crystal  symmetry  functional  result
B2LaPt8Sr  P6/mmm, no. 191  DFT (r2SCAN)  volume 16.6 Å³/atom
BaIrO5  P-1, no. 2  DFT (r2SCAN)  formation energy -1.29 eV/atom